hydroxylated α-cristobalite SiO₂(101) (single silanols, 4.9 OH/nm²), surface O atom (bonded to Si, and to Ru of the adsorbate; accepting an H bond from O; 0.4 Å below the adsorbate-free surface's top heavy atom) beside the adsorbed product of the step O-H* + RuCp2 → O-Ru(C5H5)* + CpH, coverage 0.61 per nm²
functional: HSE06 ΔSCF on r2SCAN+rVV10 geometries
remark: its lab check passed, but had no case like this; the product may have lower forms
core-level O 1s binding energy (from the vacuum level of the adsorbate-free surface, calibrated to one measured line): 535.76 eV
core-level O 1s binding-energy shift (relative to the substrate's own line): -2.20 eV